Relaxed structures from a DFT study of a free-standing (001) film of 6 cation layers cut from polar orthorhombic (Pca21) ZrO2; polar axis c, at -3% biaxial strain, bare, faces named by its polarization as cut

They can include metastable forms, forms that only their symmetry keeps from distorting, and reference structures, such as a clean host or a free molecule. Many lattices were held, and may come from another functional. Learned potentials proposed many of the starting structures, and made any amorphous part.

A film (24 O and 12 Zr atoms), relaxed in r2SCAN+rVV10:
36
Lattice="4.9104 0 0 0 5.115 0 0 0 28.9" pbc="T T F"
O 4.34 1.693 7.014
O 0.547 4.249 7.015
Zr 0.926 0.834 8.002
Zr 3.959 3.391 8.002
O 2.377 2.096 8.958
O 2.509 4.654 8.96
O 4.871 2.281 9.459
O 0.016 4.838 9.459
Zr 3.466 0.907 10.399
Zr 1.421 3.464 10.399
O 2.553 2.336 11.612
O 2.337 4.892 11.611
O 4.745 1.155 12.034
O 0.146 3.712 12.035
Zr 1.047 0.087 13.228
Zr 3.846 2.644 13.228
O 2.446 1.276 14.268
O 2.446 3.833 14.268
O 4.902 1.456 14.621
O 4.901 4.014 14.621
Zr 3.503 0.089 15.661
Zr 1.388 2.647 15.661
O 2.618 1.594 16.847
O 2.271 4.152 16.848
O 4.808 0.396 17.278
O 0.08 2.952 17.278
Zr 3.88 1.769 18.497
Zr 1.003 4.327 18.497
O 2.418 0.516 19.427
O 2.463 3.073 19.427
O 4.831 0.459 19.948
O 0.05 3.017 19.948
Zr 1.505 1.691 20.882
Zr 3.374 4.249 20.882
O 1.9 0.016 21.886
O 2.98 2.573 21.885

A film (24 O and 12 Zr atoms), relaxed in r2SCAN+rVV10:
36
Lattice="4.9104 0 0 0 5.115 0 0 0 29.6" pbc="T T F"
O 2.543 2.149 6.999
O 0.103 4.553 7.123
Zr 1.317 0.865 7.896
Zr 3.761 3.336 8.107
O 2.535 4.759 8.811
O 4.871 1.829 9.042
O 2.434 2.123 9.666
O 4.788 4.29 9.886
Zr 3.528 0.65 10.561
Zr 1.058 3.015 10.893
O 2.327 4.489 11.522
O 0.011 1.472 11.846
O 2.454 1.828 12.325
O 0.116 3.932 12.639
Zr 1.399 0.304 13.262
Zr 3.854 2.629 13.626
O 2.581 4.12 14.234
O 4.905 1.093 14.58
O 2.459 1.459 15.019
O 4.784 3.547 15.366
Zr 3.511 5.038 15.974
Zr 1.056 2.248 16.338
O 2.338 3.735 16.961
O 0.001 0.724 17.275
O 2.443 1.079 17.753
O 0.128 3.178 18.078
Zr 1.396 4.652 18.707
Zr 3.837 1.902 19.039
O 2.577 3.377 19.713
O 0.019 0.428 19.934
O 2.493 0.722 20.558
O 4.829 2.907 20.789
Zr 3.602 4.33 21.493
Zr 1.136 1.685 21.704
O 2.35 3.112 22.477
O 4.82 0.402 22.601
